Calculated properties

Hf migration by the vacancy mechanism in TiSi2 (space group Fddd) (on Ti's site, paired with a vacancy of Ti, axes a < b < c) was studied in r2SCAN meta-GGA, where its QTAIM charge of Hf in the ground-state configuration equals 1.32 e, its Hf magnetic moment in the lowest-energy configuration equals 0.0 μB, its defect relaxation volume in the ground state equals 3.1 Å3, its nearest hafnium-silicon separation in the lowest-energy state equals 2.61 Å and its nearest hafnium-titanium separation in the lowest-energy state equals 3.16 Å.

Within transition-state theory on HSE06-D3(BJ)//r2SCAN+rVV10, the reaction C4H12NOSi* + H* → C4H13NOSi at a full inhibitor layer of bis(dimethylamino)dimethylsilane (bound by SiMe2(NMe2)2 + H* → SiC4H12N* + C2H7N; 1.7 per nm²) on amorphous HfO2 with 6.7 OH per nm² (1.19 nm² cell) (remark: r2SCAN+rVV10 missed its lab check on layers' densities and losses; one patch of a glass that a learned potential made) is found to have a log10 of net reaction events per site per second at 150 °C, disregarding competing reactions of -11.7, a log10 of net reaction events per site per second at 250 °C, disregarding competing reactions of -5.9, a log10 of net reaction events per site per second at 350 °C, disregarding competing reactions of -1.9 and a log10 of net reaction events per site per second at 450 °C, disregarding competing reactions of 1.0.

The point defect $\mathrm{As_{i}}$ in diamond cubic silicon (space group Fd$\bar{3}$m) (net spin 1 μB at charge 0 and 0 μB at charge -1) was studied in r2SCAN meta-GGA (remark: one vibration describes it poorly; such values missed their lab check), where its Huang–Rhys factor in charge state 0, starting from the geometry of charge state -1 equals 11, its effective phonon energy ħΩ in charge state 0, along the 0/-1 configuration coordinate equals 9 meV, its Huang–Rhys factor in charge state -1, starting from the geometry of charge state 0 equals 11 and its effective phonon energy ħΩ in charge state -1, along the 0/-1 configuration coordinate equals 10 meV.

An In atom (bonded to 5 O; to 6 O without the defect; 3.13 Å from the defect) at interstitial H (charge +1; as a hydroxyl; nearest metals Zn at 2.5 Å, In at 2.7 Å, Zn at 2.7 Å, In at 2.8 Å and Zn at 2.8 Å) in a-In–Ga–Zn–O with cation ratio In:Ga:Zn = 3:1:1 was studied in r2SCAN meta-GGA (remark: such values missed their lab check, which had only other elements; a learned potential made the glass), where its nuclear quadrupole interaction constant C_Q(¹¹⁵In) equals 225 MHz and its quadrupolar asymmetry parameter η$_Q$ equals 0.59.

A C atom (in C4H10O3P; bonded to 2 H and 2 C; C-C 1.52 Å) of reacted BuPO3H2 (split into C4H10O3P (on Si) and H (on O)) on dried a-SiO$_2$ with strained, exposed Si atoms and 1.4 free OH groups per nm² (coverage 0.69 per nm²) was studied in HSE06 ΔSCF on r2SCAN+rVV10 geometries (remark: its lab check passed, but had no case like this; one small patch, and a learned potential made the glass; the surface is metastable, as it has a lower form; other products may be lower), where its C 1s XPS binding energy referred to the vacuum level of the surface before adsorption and calibrated to a single measured peak equals 290.75 eV.

Within PBEsol on rescaled r2SCAN geometries, the point defect $\mathrm{H_{i}}$ in molybdenum (space group Im$\bar{3}$m) (most stable site, H next to 4 Mo, H taken from H2 gas) is found to have a solution energy without ZPE correction of 0.47 eV and an E$_{sol}$ incl. r2SCAN ZPE of 0.59 eV.

Within HSE06 on r2SCAN geometries, an In atom (neighbours O at 2.07, 2.07, 2.12, 2.20 and 2.26 Å; nearest metal Zn at 2.78 Å; 2.59 Å from the defect) at an O vacancy (charge +1; the missing O was bonded to 2 In, 1 Ga and 1 Zn; nearest metals Ga at 2.1 Å, In at 2.1 Å, Zn at 2.6 Å, In at 2.6 Å and Zn at 3.5 Å) in underdense amorphous InGaZnO$_4$ of density 4.75 g/cm³ (remark: not checked against measurements; a learned potential made the glass; this method's Ga and In couplings were 30 to 70% too small in two measured radicals; the isotropic part lacks core polarization; this form is never the stable one in HSE06) is found to have an isotropic part of the ¹¹⁵In hyperfine tensor of 95.0 MHz, a ¹¹⁵In A-tensor principal value (smallest by absolute value) of 93.0 MHz, a principal value of A(¹¹⁵In) with the second-largest magnitude of 93.0 MHz and a principal value of A(¹¹⁵In) with the largest magnitude of 98.0 MHz.

the gas-phase protolysis Pt(CH3)3Cp + HCOOH → Pt(HCOO)(CH3)2Cp + CH4 was studied in ωB97M-V//ωB97X-D3(BJ) (remark: this method missed its lab check on activation energies), where its singlet TS enthalpy relative to isolated reactants (T = 298 K) equals 125.2 kJ/mol.

the gas-phase dissociative electron attachment e⁻ + GeMe2Br2 → GeMeBr2 + CH3⁻ was studied in PBE0-D3(BJ)//ωB97X-D3(BJ) (remark: not checked against measurements), where its thermochemical threshold at 0 K equals 3.26 eV.

Within RPBE on r2SCAN+rVV10 geometries, single Ag atom on freestanding 1H-WSe$_2$ monolayer with an Se divacancy formed by removing the top and bottom Se atoms of one column (remark: the same calculation in r2SCAN+rVV10 missed its lab check) is found to have a maximum binding energy over all sites, relative to the free atom (positive = bound) of 1.09 eV, a transition-state energy for penetration relative to the free atom of 2.49 eV, a ΔE at the most stable site, relative to an adatom on the defect-free sheet of -1.02 eV and an energy at the through-sheet saddle point with respect to an adatom on the defect-free sheet of 2.56 eV.

the gas-phase reaction SnBr4 + H2O → SnBr3(OH) + HBr was studied in transition-state theory on CCSD(T)//PBE0-D3(BJ) (remark: not checked against measurements; the barrier from the reactants' complex may be much higher), where its log10 k$_{eff}$ (s⁻¹) per molecule at 100 Pa co-reactant pressure and 200 °C equals -5.7, its log10 k$_{eff}$ (s⁻¹) per molecule at 100 Pa co-reactant pressure and 300 °C equals -4.1 and its log10 k$_{eff}$ (s⁻¹) per molecule at 100 Pa co-reactant pressure and 400 °C equals -2.9.

the gas-phase ion-pair formation e⁻ + ZnCl(StBu) → Zn(StBu)⁺ + Cl⁻ + e⁻ was studied in ωB97M-V//ωB97X-D3(BJ) (remark: not checked against measurements), where its thermochemical threshold at 0 K equals 8.44 eV.

Within r2SCAN meta-GGA, a Ga atom (neighbours O at 1.87, 1.87, 1.93, 1.96 and 2.09 Å; nearest metal Ga at 2.96 Å; 4.58 Å from the defect) at an O vacancy holding one H (charge 0; as H on metal; the missing O was bonded to 3 Ga; nearest metals Ga at 1.8 Å, Ga at 2.0 Å, Ga at 2.2 Å, Ga at 3.2 Å and Ga at 3.3 Å) in Ga$_2$O$_3$ in the amorphous phase (remark: a learned potential made the glass; this form is never the stable one in HSE06) is found to have a s-channel spin population in the atom's projector augmented-wave sphere of 0.002 electrons, an on-site p spin magnetisation within the PAW radius of 0.000 electrons and a net spin of d character in the atom's projector augmented-wave sphere of 0.001 electrons.

Within r2SCAN+rVV10 on rev-vdW-DF2 geometries, an ordered monolayer of the thiol C11H25NS (R-SH → RS* + ½ H2, R = 11-aminoundecyl) on (0001) face of bare ruthenium (3.97 molecules per nm², 1 per cell) (remark: this kind of calculation missed its lab check; such changes were mostly too negative) is found to have a work function shift relative to the uncoated surface of -3.17 eV.

the transition state of the gas-phase oxygen transfer Ru(tmm)(CO)2 + N2O → RuO(tmm)(CO)2 + N2 (triplet path; tmm: trimethylenemethane) was studied in ωB97X-D3(BJ), where its length of the N-O bond being cleaved equals 1.35 Å, its Mayer bond order for the N-O bond being cleaved equals 0.89, its bond-forming Ru···O distance equals 2.22 Å and its Mayer bond index for the forming Ru-O bond equals 0.52.

Within HSE06 hybrid DFT, the point defect $\mathrm{B_{O}}$ in periclase (magnesia) is found to have a zero-phonon transition energy for hole capture by the q = -1 defect of 4.86 eV, a Franck–Condon relaxation energy on hole trapping by the -1 charge state of 1.12 eV, a mean phonon energy ħω for hole capture at q = -1 of 72 meV, a Huang–Rhys factor S (lower bound, hole capture, q = -1) of 15.6, a classical NMP hole-capture barrier (initial charge state -1) of 3.13 eV and a free-to-bound emission peak (radiative hole capture, initial q = -1) of 3.74 eV.

HfAl$_3$ (space group I4/mmm) (D022 structure) was studied in PBEsol + defect scattering theory (remark: not checked against measurements; this defect holds the excess only above a site fraction of about 8e-07 at 400 °C), where its off-stoichiometry residual resistivity coefficient per at.% Al excess, for Al atoms occupying Hf sites at low defect concentration equals 27.2 uOhm cm.

the gas-phase dissociative ionization e⁻ + AlCl3(CO) → AlCl3 + CO⁺ + 2 e⁻ was studied in CCSD(T)//ωB97X-D3(BJ) (remark: not checked against measurements), where its thermochemical threshold at 0 K equals 14.47 eV.

The $\mathrm{O_{i}}$–$\mathrm{F_{C}}$ complex in 4H-silicon carbide (space group P6$_3$mc) (in its lowest form at each charge) was studied in HSE06 hybrid DFT (remark: not checked against measurements), where its minimum eigenvalue of the elastic dipole tensor P(q = +1), electron chemical potential at the VBM (positive for a defect that expands the host) equals 6.5 eV, its intermediate principal value of the elastic dipole tensor (positive = expansive) for charge state +1, Fermi level at the VBM equals 10.0 eV and its largest eigenvalue of the defect force-dipole tensor at charge +1, with the Fermi level at the valence band edge (positive when the defect expands the lattice) equals 25.0 eV.

A Hf atom (bonded to 3 N and 5 C) of intact adsorbed HfCp(NMe2)3 on clean (111) surface of copper (coverage 0.67 per nm²) was studied in r2SCAN+rVV10, where its shortest Hf–N bond length equals 2.12 Å, its length of the longest hafnium–nitrogen bond equals 2.13 Å, its shortest Hf–C bond length equals 2.55 Å, its length of the longest hafnium–carbon bond equals 2.58 Å and its z − z(top heavy atom of the adsorbate-free surface) equals 3.0 Å.

Within r2SCAN-D4//ωB97X-D3(BJ), the gas-phase ion-pair formation e⁻ + tBuNH2 → NHtBu⁺ (rearranged) + H⁻ + e⁻ (parent molecule: tert-butylamine) (remark: not checked against measurements) is found to have a thermochemical threshold at 0 K of 8.40 eV.

Within r2SCAN-D4//ωB97X-D3(BJ), gaseous Fe(chd)(CO)2 (name: dicarbonyl(1,3-cyclohexadiene)iron) (remark: the triplet is spin-contaminated, so the true gap may differ much; a ground state's spin is unsure) is found to have an E(triplet) − E(singlet) of 0.29 eV.

Within PBEsol on r2SCAN+rVV10 geometries, a shorted capacitor of tetragonal (P4mm) KNbO3 (001) between Al(001) electrodes (16 cation planes thick, ending in NbO2 below and KO above, fcc Al strained to fit the film, abrupt single-domain model, polarized away from the top interface) (remark: not checked against measurements; an electrode reconstructed; sensitive to the k-mesh; carriers spilled into the film in r2SCAN+rVV10, so barriers and fields reflect a pinned band edge, not the interface) is found to have an out-of-plane electric field E$_z$ inside the film (negative if antiparallel to P) of -1.1 MV/cm.

Within r2SCAN meta-GGA, cobalt disilicide (space group Fm$\bar{3}$m) (fluorite-type structure, under a constant hydrostatic pressure of 8 GPa, in tension along [111], other stresses relaxed, stress and strain counted from the hydrostatic state) is found to have a tensile stress (true) at 1% extension of 2.70 GPa, a tensile stress (true) at 2.5% extension of 6.55 GPa, a tensile stress (true) at 5% extension of 11.8 GPa, a tensile stress (true) at 7.5% extension of 14.9 GPa, a tensile stress (true) at 8.8% extension of 15.7 GPa and a tensile stress (true) at 9.4% extension of 15.8 GPa.

Within scalar-relativistic PBE0, an isolated pair of neutral Li and Na atoms (lowest electronic state found, relative to the separate atoms) (remark: not checked against measurements) is found to have a pair potential V(r) at r = 0.6 Å of 78.48 eV, a pair potential V(r) at r = 0.7 Å of 47.43 eV, a pair potential V(r) at r = 0.8 Å of 29.10 eV, a pair potential V(r) at r = 0.9 Å of 18.33 eV, a pair potential V(r) at r = 1 Å of 11.95 eV and a pair potential V(r) at r = 1.1 Å of 8.105 eV.

Within r2SCAN-D4//PBE0-D3(BJ), the gas-phase reaction HfCl3(NHiPr) → HfCl3(NH2) + propene (remark: not checked against measurements) is found to have a one-step activation enthalpy at 298 K of 267.2 kJ/mol.

Within RPBE//rev-vdW-DF2, decomposition of adsorbed CH$_2$NCH$_2$ to adsorbed CH$_2$N and adsorbed CH$_2$ on N/Ti-terminated TiN(100) (remark: not checked against measurements) is found to have a ΔE of reaction with adsorbates at infinite separation of 1.07 eV.

Within CCSD(T)//PBE0-D3(BJ), the gas-phase reaction Ti(iPr)Cl3 → TiHCl3 + propene (remark: not checked against measurements; the saddle lies below the separated products) is found to have a one-step activation enthalpy at 298 K of 135.4 kJ/mol.

gaseous CH2SH⁻ (singlet, anion of: sulfanylmethyl radical) was studied in ωB97X-D3(BJ), where its bond length r(C-H) equals 1.095 Å, its C–S distance equals 1.756 Å and its bond length r(S-H) equals 1.381 Å.

Within DFT (PBEsol), a (111)-oriented SrTiO$_3$/CaZrO$_3$ perovskite superlattice (3 and 1 cation planes in turn, stress-free, space group R3, pseudocubic axes a ≤ b ≤ c) (remark: not checked against measurements) is found to have a lattice parameter a of 3.932 Å, a lattice constant b of 3.932 Å, a c of 3.932 Å, a volume per formula unit of 60.81 Å3, an average inter-octahedral bond angle at the shared anions of 161.9 ° and a largest departure of a unit-cell angle from 90° of 0.3 °.

GaAuHf (space group P$\bar{6}$m2) (r2SCAN structure) was studied in r2SCAN+SOC, where its average Fermi velocity equals 4.38 ×10⁵ m/s.

The point defect $\mathrm{O_{N}}$ in h-boron nitride was studied in r2SCAN+rVV10 with HSE06 band edges + a polaron self-interaction correction (remark: the host's gap may be too narrow; this method missed its lab check), where its charge-state transition level (+1/0) referenced to the VBM equals 4.24 eV and its charge-state transition level (+1/0) under the CBM equals 1.27 eV. Measurements on BN (h-BN, P63/mmc) find a defect level below the conduction band of 0.6 eV (for O, donor, O on N site).